Computed values

[isotropic Eliashberg theory in r²SCAN] ScNiCu (space group Pnma, #62), spin-orbit: if heavy: superconducting transition temperature from isotropic Eliashberg theory = 0.0 K
[isotropic Eliashberg theory in r²SCAN] Ti2AlB2 (space group P-6m2, #187), spin-orbit: if heavy: superconducting transition temperature from isotropic Eliashberg theory = 0.0 K
[isotropic Eliashberg theory in r²SCAN] rock-salt ScSe, spin-orbit: if heavy: superconducting transition temperature from isotropic Eliashberg theory = 10.1 K
[isotropic Eliashberg theory in r²SCAN] TiNb3C4 (space group Cmmm): superconducting transition temperature from isotropic Eliashberg theory = 11.0 K